DFT results

When a short-circuited TiN(111)/ZrO2(001)/TiN(111) capacitor with a polar Pca2_1 film and N-terminated electrodes (8 cation planes thick, rock-salt TiN strained to fit the film, abrupt single-domain model, polarization counted from cubic fluorite, at the interface that the polarization points toward) is calculated with r2SCAN+rVV10 (remark: not checked against measurements; an electrode reconstructed; the film reconstructed here), the surface density of contacts between the film's Zr and the electrode's Ti is 22.5 per nm², the shortest Zr(film)–Ti(electrode) distance is 3.14 Å and the mean contact distance between the film's zirconium and the electrode's titanium atoms is 3.52 Å.